Compound	Symmetry	Method	Calculated smallest direct gap [eV]
C4H4N8	#14	rVV10	2.257